[r2SCAN+rVV10] a-SiO2 with 4.1 surface OH sites per nm², loss peak (mostly the antisymmetric C-H stretch of CH3 bonded to C) in the infrared difference spectrum (after less before, reacting groups only, field normal to the surface, 20 cm-1 line width) of the step O-H* + O-Si(nPr)Cl2* → (O)2Si(nPr)Cl* + HCl (earlier: Si(nPr)Cl3 binds at O-H and loses Cl as HCl), simulation cell of 1.5 nm² (remark: such values missed their lab check in r2SCAN+rVV10; one small patch, and a learned potential made the glass; the product may have lower forms): harmonic wavenumber = 3097 cm-1